Computed values

With r2SCAN+U, we obtain for Cs2VF4 (space group I4/mmm) an average on-site plus induced spin moment μ_s per V of 3 μ_B.
With r2SCAN meta-GGA, we obtain for MgAg4 (space group C2/m) a formation enthalpy of -0.08 eV/atom.
With r2SCAN meta-GGA, we obtain for CaLaIr4Ga4 (space group P4/mmm) a minimum Ir–Ga interatomic distance of 2.46 angstrom, a minimum Ca–Ir interatomic distance of 3.29 angstrom and a minimum La–Ga interatomic distance of 3.31 angstrom.
With r2SCAN meta-GGA, we obtain for Sr2Pd6Ge (space group P-3m1) an ω_p of 4.22 eV, a v_F,rms of 6.74 ×10⁵ m/s, a ρ·λ of 19.7 ×10⁻¹⁶ Ω m², a minimum plasma energy ħω_p of 3.41 eV, an ω_p,max of 5.50 eV and a ρλ product along the best axis of 13.1 ×10⁻¹⁶ Ω m².
With r2SCAN+U shifted to the HSE06 gap, we obtain for CaCo2O4 (space group Cmcm) a RI (long-wavelength limit) of 2.41, a high-frequency dielectric constant of 5.80, a refractive index at 589 nm of 2.62, a long-wavelength birefringence of 0.278, a double refraction for 589 nm light of 0.392 and an Abbe number V_d of 6.8.
Calculations on Y2Ta2GeSi (space group P4mm) with r2SCAN meta-GGA yield an ω_p of 3.44 eV, a v_F,rms of 5.52 ×10⁵ m/s, a ρ·λ of 24.3 ×10⁻¹⁶ Ω m², a minimum plasma energy ħω_p of 1.99 eV, an ω_p,max of 3.97 eV and a ρλ product along the best axis of 18.6 ×10⁻¹⁶ Ω m².
With r2SCAN meta-GGA, we obtain for TiZnSn (space group Amm2) a density of states at the Fermi level of 0.47 per eV per atom.
With r2SCAN meta-GGA, we obtain for MgZr2TaN4 (space group P2/m) a volume per atom of 11.2 Å3/atom.